First-principles data

Calculations on the reaction GaCl(g) → GaCl* (adsorption of a growth species) on clean AlAs(110) surface (1.36 nm² cell) with r2SCAN+rVV10 (remark: charges from the smooth valence density) yield a Bader charge of the adsorbed Ga atom of 0.43 e and a Bader charge of the adsorbed Cl atom of -0.77 e.